We ran DFT-r2SCAN on Mg₂Ag₅Sn (space group P4/mmm) and found that its energy of formation is -0.1 eV per atom.
When Ba₃In₂WO₉ (space group P3̄m1) is calculated with DFT-HSE06, the energy of formation is -2.4 eV per atom.
We ran DFT-r2SCAN on Ag₁₆Cu₈IrO₄(PO₄)₇ (space group P1) and found that its energy of formation is -1.1 eV per atom.
We ran DFT-r2SCAN on Zn₇TiTa₈O₂₈ (space group P1) and found that its energy of formation is -2.6 eV per atom.
When CaAu (space group Cmcm) is calculated with r2SCAN+rVV10, the energy of formation is -0.8 eV per atom.
When Li2BeGeO4 (space group I-4) is calculated with DFT-r2SCAN, the energy of formation is -2.4 eV per atom.
We ran DFT-r2SCAN on YMo16O44 (space group R-3) and found that its energy of formation is -2.2 eV per atom.
When Ag2InGaTe4 (space group I-4) is calculated with DFT-r2SCAN, the energy of formation is -0.4 eV per atom.
When BaGa₂Si₂O₈ (space group C2/c) is calculated with DFT-r2SCAN, the energy of formation is -2.8 eV per atom.
We ran r2SCAN+rVV10 on Tl₃GeTe₃ (space group P1̄) and found that its energy of formation is -0.3 eV per atom.
When Ca₂SnBr₆ (space group R3̄m) is calculated with r2SCAN+rVV10, the energy of formation is -1.8 eV per atom.
We ran r2SCANh on Ba₂Cu₂HfSe₅ (space group C2/m) and found that its energy of formation is -1.6 eV per atom.
We ran DFT-r2SCAN on Ta₄NbV₃ (space group Pmmm) and found that its energy of formation is 0.0 eV per atom.
We ran DFT-r2SCAN on Zr7Ta8VC16 (space group P-1) and found that its energy of formation is -0.8 eV per atom.
We ran DFT-r2SCAN on ScAl53N54 (space group R3) and found that its energy of formation is -1.6 eV per atom.
We ran DFT-r2SCAN on Zr₂Ti₂Co₂In₅ (space group P2/m) and found that its energy of formation is -0.3 eV per atom.
We ran DFT-r2SCAN on Zr₃Ti (space group Pm3̄m) and found that its energy of formation is 0.1 eV per atom.
When CuFeO3 (space group C2/m) is calculated with r2SCAN+U, the energy of formation is -1.0 eV per atom.
We ran DFT-r2SCAN on SrNdNi₂Ge₄ (space group Amm2) and found that its energy of formation is -0.7 eV per atom.
We ran r2SCAN+rVV10 on BiCuTe (space group C2/m) and found that its energy of formation is 0.0 eV per atom.
We ran r2SCAN+rVV10 on ZrB₄ (space group P4/mbm) (NSP calculation) and found that its energy of formation is -0.4 eV per atom.
We ran r2SCAN+U on Ba16Mn7CrO32 (space group C2/m) and found that its energy of formation is -2.6 eV per atom.
We ran DFT-r2SCAN on YMgAl (space group P6̄2m) and found that its energy of formation is -0.4 eV per atom.
We ran DFT-r2SCAN on SmCo₉Si₄ (space group I4/mcm) and found that its energy of formation is -0.4 eV per atom.
In the lab, CdS (hexagonal, P63mc) shows a formation enthalpy of -161.9 kJ/mol. We ran DFT-HSE06 on B1 cadmium sulfide and found that its energy of formation is -0.6 eV per atom.
When Rb₂ZrO₃ (rubidium zirconate) (space group Pnma) is calculated with r2SCAN+rVV10, the energy of formation is -2.7 eV per atom.
We ran DFT-r2SCAN on V₂SiO₄ (space group Fd3̄m) and found that its energy of formation is -2.6 eV per atom.
When HgGa₄Sb₄Te (space group Cm) is calculated with r2SCAN+rVV10, the energy of formation is -0.2 eV per atom.
We ran DFT-r2SCAN on Ca₃MgO₄ (space group Pm3̄m) and found that its energy of formation is -3.0 eV per atom.
We ran r2SCANh on SbAs₃Te₆ (space group Cm) and found that its energy of formation is 0.0 eV per atom.
We ran DFT-r2SCAN on Ba₂Ag₇ (space group R3̄m) and found that its energy of formation is -0.2 eV per atom.
We ran r2SCAN+rVV10 on Ca₃PdAs₂ (space group Pnma) and found that its energy of formation is -1.2 eV per atom.